DFT results

| Compound | System | Functional | Length of the new S-Al bond in the product [Å] | Length of the new H-Sb bond in the product [Å] |
|---|---|---|---|---|
| clean (110) surface of AlSb | reaction H2S(g) → SH* + H* (dissociative adsorption; SH goes to the Al atom and H to the Sb atom) at two bonded surface atoms (bare Al and bare Sb), 1.61 nm² surface cell | r2SCAN+rVV10 | 2.20 | 1.78 |